Simulation summary

[PBE0-D3(BJ)/SMD//B3LYP-D4] the aqueous oxidation of the Si-H bond of SiH2(NH2)-H (a cluster model of hydrogen-rich nitride or polysilazane) by H2O2, 3 further explicit waters, etchant at 1 mol/L, multistep oxidation (remark: this method missed its lab check; the change with temperature is unreliable; probably overstates the barrier, as another protonated group would leave first): log10 of the per-bond transition state theory rate in s⁻¹ at 80 °C in 1 M etchant = 1.3